cubic Ba₂Sr₂Au₃ (I2₁3, no. 199) / r2SCAN / incompressibility 28 GPa
monoclinic Th₂C₂Se (C2/c, no. 15) / r2SCAN / incompressibility 102 GPa
Sr2PdGa (R3m), (0001) surface / RPBE / DFT-RPBE CO adsorption energy -0.44 eV
orthorhombic Sr₂PtAs₂ (Cmc2₁, no. 36) / r2SCAN / calculated bandgap energy 0.88 eV